DFT results

| compound | system | method | remark | charge transition level (CTL) +7/-1 with the β-Ga$_2$O$_3$ VBM set to zero [eV] |
|---|---|---|---|---|
| C on O's site with added H near the interface of amorphous SiO2 on β-Ga2O3(-201) | 3.2 Å into β-Ga$_2$O$_3$ from interface 1 | r²SCAN | one site in one model; the passivant doesn't stay bonded at the defect; includes a wider rearrangement of the stack; an unsure charge correction; its depth differs with its charge; the same calculation in HSE06 missed its lab check | 1.94 |